Calculated properties

Compound & Symmetry & Theory & Basal-plane resistivity scaling figure of merit (ρ$_{0λ}$) [10⁻¹⁶ Ω m²] & out-of-plane (c-axis) ρλ product [10⁻¹⁶ Ω m²] \\
\hline
ZrIn & P4/nmm & DFT-PBEsol & 8.077 & 11.85 \\